wurtzite CoO(0001) with 5.7 bridging OH per nm² (a model of cobalt's native oxide), reaction O-[C6H11]* + Hf(NMe2)4 → O-Hf(NMe2)3* + [C6H11]NMe2* (Hf(NMe2)4 = tetrakis(dimethylamido)hafnium) at a full inhibitor layer of 3-hexyne (bound by hexyne + H* → C6H11*; 2.8 per nm²), 1.40 nm² cell, gas at 10 Pa | transition-state theory on rev-vdW-DF2//r2SCAN+rVV10 (remark: not checked against measurements; from a constrained structure, not a true saddle; other bonds change too; the final products' energy is unknown; this method nearly closes the oxide's gap; with estimated vibrations) | log10 of the net rate per site in s⁻¹, ignoring competing reactions (150 °C): -47.0 | log10 of the net rate per site in s⁻¹, ignoring competing reactions (250 °C): -39.0 | log10 of the net rate per site in s⁻¹, ignoring competing reactions (350 °C): -33.6
bare Ru(0001), reaction Hf(NMe2)4 → C8H23HfN4* + H* (by C-H scission; Hf(NMe2)4 = tetrakis(dimethylamido)hafnium) at a full inhibitor layer of benzenethiol (bound by PhSH → C6H5S* + ½ H2; 1.9 per nm²), 1.57 nm² cell, gas at 10 Pa | transition-state theory on r2SCAN+rVV10 (remark: not checked against measurements; assumes that the H is carried off; the inhibitors move aside, over an unknown barrier; with estimated vibrations) | log10 of the net rate per site in s⁻¹, ignoring competing reactions (150 °C): -3.5 | log10 of the net rate per site in s⁻¹, ignoring competing reactions (250 °C): -4.1 | log10 of the net rate per site in s⁻¹, ignoring competing reactions (350 °C): -4.5
amorphous SiO2 film surface with an areal OH density of 4.1/nm², reaction O-H* + Ru(EtCp)2 → O-Ru(EtCp)* + EtCpH (Ru(EtCp)2 = bis(ethylcyclopentadienyl)ruthenium) at a full inhibitor layer of octylphosphonic acid (bound by OctPO3H2 + OH* → PC8H18O3* + H2O; 4.1 per nm²), less one molecule per cell,, 10 Pa gas pressure, 1.45 nm² cell | transition-state theory on r2SCAN+rVV10 (remark: not checked against measurements; from a constrained structure, not a true saddle; one patch of a glass that a learned potential made; the reference layer relaxed to a lower form; the separated products may be too high; the slab has a lower form; with estimated vibrations) | log10 of the net rate per site in s⁻¹, ignoring competing reactions (150 °C): -35.2 | log10 of the net rate per site in s⁻¹, ignoring competing reactions (250 °C): -29.1 | log10 of the net rate per site in s⁻¹, ignoring competing reactions (350 °C): -25.0
amorphous Al2O3 film surface with an areal OH density of 7.2/nm², reaction [C6H5N]H* + MoO2(acac)2 → [C6H5N]MoO2(acac)* + Hacac (MoO2(acac)2 = bis(acetylacetonato)dioxomolybdenum) at a full inhibitor layer of aniline (bound by aniline + OH* → C6H6N* + H2O; 4.5 per nm²), 10 Pa gas pressure, 1.11 nm² cell | transition-state theory on r2SCAN+rVV10 (remark: not checked against measurements; crowded by its periodic images; from a constrained structure, not a true saddle; one patch of a glass that a learned potential made; the final products' energy is unknown; the slab has a lower form; with estimated vibrations) | log10 of the net rate per site in s⁻¹, ignoring competing reactions (150 °C): -51.2 | log10 of the net rate per site in s⁻¹, ignoring competing reactions (250 °C): -42.3 | log10 of the net rate per site in s⁻¹, ignoring competing reactions (350 °C): -36.2
clean W(110) surface, reaction [C4H9S]* + WOCl4 → Cl* + [C4H9S]WOCl3 at a full inhibitor layer of butanethiol (bound by BuSH → C4H9S* + ½ H2; 6.1 per nm²), less one molecule per cell,, 10 Pa gas pressure, 1.48 nm² cell | transition-state theory on optB88-vdW//r2SCAN+rVV10 (remark: not checked against measurements; from a constrained structure, not a true saddle; the adsorbed precursor is ionized, so this holds only at about one per cell; the reference layer relaxed to a lower form; the top may be a constrained point on the way into the layer; with estimated vibrations) | log10 of the net rate per site in s⁻¹, ignoring competing reactions (250 °C): -8.0 | log10 of the net rate per site in s⁻¹, ignoring competing reactions (400 °C): -2.9 | log10 of the net rate per site in s⁻¹, ignoring competing reactions (550 °C): -1.3
clean Cu(111) surface, reaction Cu-[C4H11Si]* + HfCl4 → Cu-HfCl3* + [C4H11Si]Cl at a full inhibitor layer of butylsilane (bound by SiH3(nBu) → SiC4H11* + ½ H2; 6.1 per nm²), 10 Pa gas pressure, 1.48 nm² cell | transition-state theory on optB88-vdW//r2SCAN+rVV10 (remark: not checked against measurements; a surface atom is drawn up, over an unknown barrier; from a constrained structure, not a true saddle; the final products' energy is unknown; with estimated vibrations) | log10 of the net rate per site in s⁻¹, ignoring competing reactions (150 °C): -76.3 | log10 of the net rate per site in s⁻¹, ignoring competing reactions (250 °C): -61.7 | log10 of the net rate per site in s⁻¹, ignoring competing reactions (350 °C): -51.8
amorphous HfO2 film surface with an areal OH density of 6.7/nm², reaction [C8H17O3P]H* + HfCp(NMe2)3 → [C8H17O3P]Hf(C5H5)(NMe2)2* + HNMe2 (HfCp(NMe2)3 = (cyclopentadienyl)tris(dimethylamido)hafnium) at a full inhibitor layer of octylphosphonic acid (bound by OctPO3H2 + OH* → PC8H17O3* + H* + H2O; 5.0 per nm²), 10 Pa gas pressure, 1.19 nm² cell | transition-state theory on rev-vdW-DF2//r2SCAN+rVV10 (remark: not checked against measurements; from a constrained structure, not a true saddle; one patch of a glass that a learned potential made; the final products' energy is unknown; the reference layer relaxed to a lower form; with estimated vibrations) | log10 of the net rate per site in s⁻¹, ignoring competing reactions (150 °C): -97.9 | log10 of the net rate per site in s⁻¹, ignoring competing reactions (250 °C): -80.5 | log10 of the net rate per site in s⁻¹, ignoring competing reactions (350 °C): -68.8
amorphous Si3N4 surface with 4.3 NH2 nm⁻² and 4.3 NH nm⁻², reaction [C6H5O]* + MoCl5 → Cl* + [C6H5O]MoCl4 at a full inhibitor layer of phenol (bound by phenol → C6H5O* + H*; 1.7 per nm²), 10 Pa gas pressure, 1.16 nm² cell | transition-state theory on optB88-vdW//r2SCAN+rVV10 (remark: not checked against measurements; from a constrained structure, not a true saddle; its edge-sharing tetrahedra may be unusually reactive; one patch of a glass that a learned potential made; the slab has a lower form; with estimated vibrations) | log10 of the net rate per site in s⁻¹, ignoring competing reactions (250 °C): -6.3 | log10 of the net rate per site in s⁻¹, ignoring competing reactions (400 °C): -4.5 | log10 of the net rate per site in s⁻¹, ignoring competing reactions (550 °C): -4.0
clean Mo(110) surface, reaction [C5H4N]* + MoO2Cl2 → Cl* + [C5H4N]MoO2Cl* at a full inhibitor layer of pyridine (bound by pyridine → C5H4N* + ½ H2; 4.6 per nm²), 10 Pa gas pressure, 1.54 nm² cell | transition-state theory on r2SCAN+rVV10 (remark: not checked against measurements; from a constrained structure, not a true saddle; the adsorbed precursor is ionized, so this holds only at about one per cell; the product can fall back, so it assumes a further step that takes 1 s; with estimated vibrations) | log10 of the net rate per site in s⁻¹, ignoring competing reactions (250 °C): -9.8 | log10 of the net rate per site in s⁻¹, ignoring competing reactions (400 °C): -10.8 | log10 of the net rate per site in s⁻¹, ignoring competing reactions (550 °C): -11.4
TiN (100), bare, reaction Ru(tmm)(CO)3 → Ru(tmm)(CO)2* + CO* (Ru(tmm)(CO)3 = tricarbonyl(trimethylenemethane)ruthenium) at a full inhibitor layer of phenol (bound by phenol → C6H5O* + ½ H2; 5.6 per nm²), less one molecule per cell,, 10 Pa gas pressure, 1.78 nm² cell | transition-state theory on optB88-vdW//r2SCAN+rVV10 (remark: not checked against measurements; from a constrained structure, not a true saddle; the final products' energy is unknown; with estimated vibrations) | log10 of the net rate per site in s⁻¹, ignoring competing reactions (150 °C): -46.4 | log10 of the net rate per site in s⁻¹, ignoring competing reactions (250 °C): -38.0 | log10 of the net rate per site in s⁻¹, ignoring competing reactions (350 °C): -32.2
OH-terminated a-MoO3 (4.1 OH/nm²) as a model for molybdenum native oxide, reaction C6H11O* + H2 → C6H12O + H* at a full inhibitor layer of 3-hexyne (bound by hexyne + H* → C6H11*; 2.7 per nm²), 10 Pa gas pressure, 1.46 nm² cell | transition-state theory on optB88-vdW//r2SCAN+rVV10 (remark: r2SCAN+rVV10 missed its lab check on layers' densities and losses; one patch of a glass that a learned potential made; the loss may only thin the layer; with estimated vibrations) | log10 of the net rate per site in s⁻¹, ignoring competing reactions (150 °C): -23.1 | log10 of the net rate per site in s⁻¹, ignoring competing reactions (250 °C): -18.0 | log10 of the net rate per site in s⁻¹, ignoring competing reactions (350 °C): -14.6 | log10 of the net rate per site in s⁻¹, ignoring competing reactions (450 °C): -12.1
Cl/Si(100)-(2×1) at one Cl per dimer atom, reaction SnCl4 → SnCl3* + Cl* (opening one of the surface's Si-Si bonds), 10 Pa gas pressure, 1.18 nm² cell | transition-state theory on HSE06-D3(BJ)//r2SCAN+rVV10 (remark: r2SCAN+rVV10 missed its lab check on sticking probabilities; an approximate top, which may be no true saddle; its electronic state is in doubt; the product can fall back, so it assumes a further step that takes 1 s; with estimated vibrations) | log10 of the net rate per site in s⁻¹, ignoring competing reactions (150 °C): -25.6 | log10 of the net rate per site in s⁻¹, ignoring competing reactions (250 °C): -23.1 | log10 of the net rate per site in s⁻¹, ignoring competing reactions (350 °C): -21.5 | log10 of the net rate per site in s⁻¹, ignoring competing reactions (450 °C): -20.2